First-principles data

initially bare Cu(110), then modified (added S: 8.4 per nm²), recoil ejection of S from the surface, kick along the outward normal to the S atom, which has 4 S-Cu bonds to the surface and is outermost, 0.72 nm² cell at 0 K / r²SCAN / mean length of its S-Cu bonds to the surface (before the kick): 2.27 Å / Bader charge of the kicked S (before the kick): -0.64 e / mean Bader charge of the Cu bonded to it (before the kick): 0.37 e